Simulation summary

transition-state theory on r2SCAN+rVV10 predicts that the reaction C2H5S* → C2H4 + S* + H* at a full inhibitor layer of diethyl sulfide (bound by Et2S → C2H5S* + C2H5*; 2.2 per nm²) on pristine TiN(100) (simulation cell cross-section 1.78 nm²) (remark: this method missed its lab check on layers' densities and losses; with estimated vibrations) has a log10 of the rate constant of desorption of the gaseous product in s⁻¹ (250 °C) of 11.5.

rev-vdW-DF2//r2SCAN+rVV10 gives the reaction Si-H* + Ru(PhEt)(Et-chd) → Si-Ru(Et-chd)(PhEt·H)* (Ru(PhEt)(Et-chd) = (1-ethyl-1,4-cyclohexadiene)(ethylbenzene)ruthenium) on SiO2(101) in the α-cristobalite phase functionalized with Si-H groups at 4.9 nm⁻² (simulation cell cross-section 1.63 nm²) (remark: not checked against measurements; the path runs on past a lower product) a reaction energy (from the separated reactants to the adsorbed products, with the surface annealed) of 0.63 eV.

transition-state theory on rev-vdW-DF2//r2SCAN+rVV10 predicts that the reaction O-H* + HfCp(OMe)3 → O-Hf(C5H5)(OMe)2* + MeOH (HfCp(OMe)3 = (cyclopentadienyl)trimethoxohafnium) at a full inhibitor layer of (dimethylamino)trimethylsilane (bound by SiMe3(NMe2) + H* → SiC3H9* + C2H7N; 2.5 per nm²), less one molecule per cell, on OH-terminated amorphous HfO2 (6.7 OH nm⁻²) (1.19 nm² surface unit cell, gas-phase pressure of 10 Pa) (remark: not checked against measurements; one patch of a glass that a learned potential made; with estimated vibrations) has a Arrhenius activation energy of the reaction from the adsorbed state (250 °C) of 0.81 eV, a log10 of the rate constant of the reaction from the adsorbed state in s⁻¹ (250 °C) of 5.3 and a log10 of the reaction probability per collision (250 °C) of -7.3.

transition-state theory on optB88-vdW//r2SCAN+rVV10 gives the reaction Hf(NMe2)4 → Hf(NMe2)3* + NMe2* (Hf(NMe2)4 = tetrakis(dimethylamido)hafnium) at a full inhibitor layer of aniline (bound by aniline → C6H6N* + ½ H2; 3.3 per nm²) on bare Ru(10-10) surface (0.92 nm² surface unit cell, gas-phase pressure of 10 Pa) (remark: not checked against measurements; crowded by its periodic images; its electronic state is in doubt; r2SCAN+rVV10's magnetism here may be an artefact; the inhibitors move aside, over an unknown barrier; the product can fall back, so it assumes a further step that takes 1 s; with estimated vibrations) a log10 of the net rate per site in s⁻¹, ignoring competing reactions (150 °C) of -30.9, a log10 of the net rate per site in s⁻¹, ignoring competing reactions (250 °C) of -28.8 and a log10 of the net rate per site in s⁻¹, ignoring competing reactions (350 °C) of -27.3.